Computed values

DD-PBE0 on HSE06 geometries gives a nearest-neighbor V_O–V_Ge pair in tetragonal germania (charge -1, spin 1/2, about Cs symmetry, nucleus: Ge with 6 O at 1.78 to 1.95 Å, 3.34 Å from the atom with the most spin, mean of 2 alike) a nuclear quadrupole coupling constant C_Q of ⁷³Ge of 43.9 MHz and a local spin population from Voronoi analysis of -0.001 electrons.